Simulation summary

We ran r2SCAN+rVV10 on the etch step (*Si)2(*SiH)SiBr + Br2(g) → (*Si)2SiBr2 + *SiHBr (Br2 breaking the Si-Si dimer bond) on (2×1)-reconstructed Si(100) surface with each dimer atom capped by a single H (1.18 nm² cell) and found that its Si-Br distance at the transition state (a bond that the reaction forms, shorter of two) is 2.78 Å, its Si-Br distance at the transition state (a bond that the reaction forms, longer of two) is 5.03 Å, its Br-Br distance at the transition state (a bond that the reaction breaks) is 2.47 Å and its Si-Si distance at the transition state (a bond that the reaction breaks) is 2.70 Å.